First-principles data

Within r2SCAN+rVV10, AlN(10-10), with one OH on each top Al and one H on each top N, after adsorbing 1.1 HCl per nm² (0.93 nm² cell) (remark: from a provisional projection; the starting surface has a lower form) is found to have a mean ICOHP per Cl–Al bond, added Cl with 1 Al neighbours of -6.79 eV and a mean ICOBI per Cl–Al bond, added Cl with 1 Al neighbors of 0.77. a substitutional nitrogen impurity (N_O) in an amorphous oxide of In and Ga in the atomic ratio 1:2 (at an O site originally bonded to Ga at 1.87 Å, Ga at 1.88 Å, Ga at 2.04 Å, Fermi level at the conduction band minimum, against ½N2 and ½O2) was studied in HISS (remark: a learned potential made the glass; not checked against measurements, and a related check on crystals missed; one site in one model), where its defect formation energy E^f[X^q] for q = +1 equals 5.66 eV and its defect formation energy E^f[X^q] for q = -1 equals 3.27 eV. the reaction Ni(CH2CCH2)(Cp)* → Ni(Cp)* + CH2CCH2* on Ni-terminated δ-Ni2Si(100) (axes b < a < c) was studied in harmonic transition-state theory on optB88-vdW//rev-vdW-DF2 (remark: the same calculation in rev-vdW-DF2 missed its lab check on barriers), where its lg(k_fwd/s⁻¹) at 200 °C equals 8.9, its lg(k_fwd/s⁻¹) at 300 °C equals 9.6, its lg(k_fwd/s⁻¹) at 400 °C equals 10.1 and its log10 of the backward rate constant in site⁻¹ s⁻¹ at 300 °C and unit coverages equals 8.2. Within LAK on r2SCAN geometries, an O atom (bonded to 3 In and 1 Ga; 3.37 Å from the defect) at an O vacancy holding one H (charge -1; as H on metal; the missing O was bonded to 2 In and 1 Zn; nearest metals In at 1.4 Å, In at 2.4 Å, Zn at 2.6 Å, Ga at 3.1 Å and In at 3.7 Å) in InGaZnO4 in a low-density amorphous state at 4.75 g/cm³ (remark: such values missed their lab check; a learned potential made the glass; metals trap two of the electrons, and in HSE06 such forms are almost never as stable as charge +1) is found to have a C_Q(¹⁷O) of 2.42 MHz. An O atom (bonded to 4 Hf at 2.09 to 2.71 Å; 2.7 Å from the defect's centre; 3.4 Å into the amorphous HfO2 from the interface) at an O dangling bond (backed by one Hf) (charge -1; 2.0 Å into the amorphous HfO2 from the interface) in a stack of amorphous HfO2/monolayer MoS2 stack was studied in PBEsol ΔSCF on HSE06+D3(BJ) geometries (remark: atoms' shifts narrowly missed their lab check; one small model of the interface), where its O 1s BE shift (reference: mean peak position inside the amorphous HfO2, defect absent) equals -0.53 eV, its ΔE_init(O 1s) relative to the mean binding energy inside defect-free a-HfO2 equals -0.45 eV and its total minus initial-state O 1s BE shift, both measured from the mean line inside the amorphous HfO2 with the defect absent equals -0.08 eV. Within DFT (r2SCAN), the O interstitial at the (2 -3 5)/(-1 0 -1) asymmetric GB (104°) of NiSi (MnP structure) (site ranked 19 of 156 from the most stable by a learned potential, 0.79 solute atoms per nm²) (remark: may depend on the cell's size) is found to have a minimum O-Si distance of 1.68 Å, a net Bader charge of the O solute atom of -1.61 e and a Voronoi polyhedron volume of the O impurity of 10.2 Å^3. Within HSE06-D3//r2SCAN+rVV10, CoCp(CO)2 adsorbed on fluorinated β-Ga2O3(010), with 2.9 terminal F and 8.7 bridging F per nm² (coverage 0.73 per nm², intact) (remark: not checked against measurements; the surface is metastable, as it has a lower form; a bond of the surface opens) is found to have a binding energy to the surface (negative if bound) of -1.67 eV. Within transition-state theory with Eckart tunneling on PW6B95-D3(BJ)//ωB97X-D3(BJ), the MoOCl3 + HCl abstraction channel of the gas-phase H + MoOCl4 reaction (remark: not checked against measurements) is found to have a decadic logarithm of the reaction rate constant in cm³ per molecule per second at 100 °C in the high-pressure limit of -9.7, a decadic logarithm of the reaction rate constant in cm³ per molecule per second at 200 °C in the high-pressure limit of -9.7, a decadic logarithm of the reaction rate constant in cm³ per molecule per second at 300 °C in the high-pressure limit of -9.7 and a decadic logarithm of the reaction rate constant in cm³ per molecule per second at 400 °C in the high-pressure limit of -9.7. RuO4 adsorbed on a full inhibitor layer of 3-hexyne (bound by hexyne → C6H9* + ½ H2; 2.7 per nm²) on bare Cu(111) surface (1.48 nm² cell) was studied in optB88-vdW//r2SCAN+rVV10 (remark: not checked against measurements; the inhibitors move aside, over an unknown barrier), where its non-dissociative adsorption energy (negative if bound) equals -2.81 eV. Ni substituting for Si at the metastable form of the coincidence interface of Si-terminated NiSi2(111) with N-terminated TiN(111) (substituting on the most compressed Si site, one antisite atom per 0.88 nm², matched at 7:12 surface cells, rotated by 10.9°, TiN strained by -2.8% and -2.8%) was studied in DFT (r2SCAN) (remark: not checked against measurements; an idealized interface, with no sites tried inside the TiN; the clean interface may be only metastable; the antisite atom relaxes over 1 Å off that site), where its segregation energy relative to a substitutional site in bulk NiSi2 (negative = favorable segregation) equals 1.70 eV. The reaction H* + H* → H2(g) (recombinative desorption) at two bonded surface atoms (Ge-H and Ge-H) on H-covered Si(110) (1.25 nm² cell) was studied in transition-state theory on RPBE//r2SCAN+rVV10 (remark: r2SCAN+rVV10 missed its lab check on barriers; a higher saddle may lie on the way; other bonds change too; the surface rearranged as it relaxed), where its log10 of k in 1/s for the activated step at a temperature of 400 °C equals -2.8, its log10 of k in 1/s for the activated step at a temperature of 600 °C equals 1.0, its log10 of k in 1/s for the activated step at a temperature of 800 °C equals 3.4 and its log10 of k in 1/s for the activated step at a temperature of 1000 °C equals 5.1. The In_Hf–V_O pair in baddeleyite-type HfO2 (on the O site with 3 Hf neighbours at a mean 2.08 Å, net spin 0 μB at charge +1 and 1 μB at charge 0) was studied in DFT (r2SCAN) (remark: one charge is never the lowest (negative U); such energies were too low in their lab check), where its E_em^vert (e⁻ capture, initial q = +1) equals 0.35 eV and its vertical absorption energy for exciting an electron from the defect at charge 0 to the conduction band equals 2.96 eV.